DFT results

With PBEsol, we obtain for WCo₅Pd₂ in #69 (remark: doubtful) a magnetization M of 0.69 μB/atom.
With r²SCAN, we obtain for MoFe₂Pt₃ in #123 a magnetization M of 1.23 μB/atom.